Simulation summary

formula; system; theory; remark; theoretical dopant-induced band-gap change ΔEg between host-derived band edges [eV]
2H-WS2 (P63/mmc) substitutionally doped with chlorine to 5.7×10²⁰ cm⁻³ (1.56% of the sulfur sites); bulk layered, fixed cell of the undoped crystal (r2SCAN+rVV10), periodic neutral dopants, mirror-only m site, SOC excluded; r2SCAN on r2SCAN+rVV10 geometries; "not checked against measurements; another form is close in energy, and other methods may prefer it; other states lie between the host-like edges"; -0.020
P4̅m2 InAlP2 with Se at 1.4×10²¹ cm⁻³ on 6.25% of P sites; ordered alloy supercell, periodic charge-neutral doping, pristine r2SCAN lattice constants, SOC not included; LAK on r2SCAN geometries; the same calculation in HSE06 missed its lab check; 0.024
Ia-3 phase of In2O3 with selenium incorporated at 1.04% of its oxygen sites (4.8×10²⁰ dopants per cm³); periodic dopants in charge state q = 0, undoped lattice parameters from r2SCAN, w/o SOC; TASK on r2SCAN geometries; "the same calculation in HSE06 missed its lab check; other states lie between the host-like edges"; 0.044
2H-MoS2 (P63/mmc) with Sb on 1% of the S sites (3.7×10²⁰ cm⁻³); bulk layered crystal, periodic array of neutral dopants, at the undoped r2SCAN+rVV10 lattice, no spin-orbit coupling; r2SCAN on r2SCAN+rVV10 geometries; the same calculation in HSE06 missed its lab check; -0.037
3C-SiC (space group F-43m) with 1.56% of the C atoms replaced by Pb (7.6×10²⁰ cm⁻³); periodic dopants in charge state q = 0, undoped lattice parameters from r2SCAN, w/o SOC; TASK on r2SCAN geometries; "the same calculation in HSE06 missed its lab check; other states lie between the host-like edges"; 0.097
bulk AlSb (F-43m) in which 1.56% of the antimony sites are occupied by silicon (impurity density 2.7×10²⁰ cm⁻³); ordered doping with neutral centers, lattice parameters constrained to undoped r2SCAN+rVV10 values, excluding spin-orbit coupling; LAK on r2SCAN geometries; the same calculation in HSE06 missed its lab check; -0.017
bulk InAs (F-43m) in which 1.56% of the arsenic sites are occupied by antimony (impurity density 2.8×10²⁰ cm⁻³); ordered doping with neutral centers, lattice parameters constrained to undoped r2SCAN+rVV10 values, excluding spin-orbit coupling; LAK on r2SCAN geometries; the same calculation in HSE06 missed its lab check; -0.001
Ge-doped AlSb (F-43m, 6.25% of Al sites substituted, 1.1×10²¹ cm⁻³); ordered doping with neutral centers, lattice parameters constrained to undoped r2SCAN+rVV10 values, excluding spin-orbit coupling; TASK on r2SCAN geometries; not checked against measurements; 0.038
bulk InSb (F-43m) in which 3.12% of the indium sites are occupied by tin (impurity density 4.5×10²⁰ cm⁻³); ordered doping with neutral centers, lattice parameters constrained to undoped r2SCAN+rVV10 values, excluding spin-orbit coupling; TASK on r2SCAN geometries; the same calculation in HSE06 missed its lab check; -0.087
In2O3 (Ia-3) with Tl on 1.56% of the In sites (4.8×10²⁰ cm⁻³); periodic array of neutral dopants, site beside 6 O, at the undoped r2SCAN lattice, site symmetry 2, no spin-orbit coupling; r²SCAN; "the same calculation in HSE06 missed its lab check; another form is close in energy, and other methods may prefer it; other states lie between the host-like edges"; -0.039
GaAlAs2:Si (P-4m2, 12.5% of Ga sites, [Si] = 1.4×10²¹ cm⁻³); ordered alloy supercell, periodic charge-neutral doping, pristine r2SCAN lattice constants, SOC not included; r²SCAN; the same calculation in HSE06 missed its lab check; -0.097
wurtzite CdS (P6₃mc) in which 2.78% of the S sites hold I, a dopant density of 5.5×10²⁰ cm⁻³; ordered doping with neutral centers, lattice parameters constrained to undoped r2SCAN+rVV10 values, excluding spin-orbit coupling; LAK on r2SCAN geometries; the same calculation in HSE06 missed its lab check; 0.011
Ge (Fd-3m) substitutionally doped with 1.4×10²¹ cm⁻³ Cd (3.12 at.%); neutral dopants on a regular lattice, r2SCAN cell of the dopant-free crystal, SOC off, L valley used for the CBM; HSE06 on r2SCAN geometries; "this method missed its lab check; the band edge that is followed isn't the host's outermost in this method"; -0.333
bulk GaSb (F-43m) in which 3.12% of the gallium sites are occupied by magnesium (impurity density 5.5×10²⁰ cm⁻³); ordered doping with neutral centers, lattice parameters constrained to undoped r2SCAN+rVV10 values, excluding spin-orbit coupling; TASK on r2SCAN geometries; the same calculation in HSE06 missed its lab check; 0.036
Sn-doped BP (F-43m, 6.25% of B sites substituted, 2.7×10²¹ cm⁻³); periodic dopants in charge state q = 0, undoped lattice parameters from r2SCAN, w/o SOC; TASK on r2SCAN geometries; the same calculation in HSE06 missed its lab check; -0.334
3C-SiC (F-43m) with Se on 3.12% of the C sites (1.5×10²¹ cm⁻³); periodic array of neutral dopants, at the undoped r2SCAN lattice, no spin-orbit coupling; TASK on r2SCAN geometries; the same calculation in HSE06 missed its lab check; -0.161
Sn-doped InAs (F-43m, 6.25% of As sites substituted, 1.1×10²¹ cm⁻³); ordered doping with neutral centers, lattice parameters constrained to undoped r2SCAN+rVV10 values, excluding spin-orbit coupling; HSE06 on r2SCAN geometries; this method missed its lab check; -0.122
SiGe (F-43m) with Zn on 6.25% of the Ge sites (1.5×10²¹ cm⁻³); ordered alloy, periodic array of neutral dopants, at the undoped r2SCAN lattice, no spin-orbit coupling; r²SCAN; the same calculation in HSE06 missed its lab check; -0.211
silicon-doped anatase TiO2 (I41/amd), 6.25% Ti-site substitution, 1.8×10²¹ cm⁻³; periodic dopants in charge state q = 0, undoped lattice parameters from r2SCAN, w/o SOC; HSE06 on r2SCAN geometries; "this method missed its lab check; other states lie between the host-like edges"; 0.017
bulk BAs (F-43m) in which 1.56% of the arsenic sites are occupied by sulfur (impurity density 5.7×10²⁰ cm⁻³); periodic dopants in charge state q = 0, undoped lattice parameters from r2SCAN, w/o SOC; TASK on r2SCAN geometries; the same calculation in HSE06 missed its lab check; -0.034
γ-InSe (R3m) with Cl on 3.12% of the Se sites (5.3×10²⁰ cm⁻³); bulk layered crystal, periodic array of neutral dopants, site beside 3 In (in its layer's upper half, along z), at the undoped r2SCAN+rVV10 lattice, no spin-orbit coupling; TASK on r2SCAN+rVV10 geometries; the same calculation in HSE06 missed its lab check; -0.043
O-substituted 2H-WSe2 (P63/mmc, 6.25% of the Se sublattice, 2.0×10²¹ dopants/cm³); layered bulk, periodic dopants (q = 0), undoped r2SCAN+rVV10 cell, w/o SOC; r2SCAN on r2SCAN+rVV10 geometries; "the same calculation in HSE06 missed its lab check; other states lie between the host-like edges"; -0.040
2H-WSe2 (P63/mmc) substitutionally doped with phosphorus to 3.2×10²⁰ cm⁻³ (1% of the selenium sites); layered bulk, periodic dopants (q = 0), undoped r2SCAN+rVV10 cell, w/o SOC; TASK on r2SCAN+rVV10 geometries; the same calculation in HSE06 missed its lab check; -0.057
Mo:MgZnO2 (Pmc2₁) at [Mo] = 6.6×10²⁰ cm⁻³, i.e. 3.12% of the Mg sites; ordered alloy, periodic array of neutral dopants, at the undoped r2SCAN lattice, site symmetry 1, no spin-orbit coupling; LAK on r2SCAN geometries; "the same calculation in HSE06 missed its lab check; another form is close in energy, and other methods may prefer it"; 0.012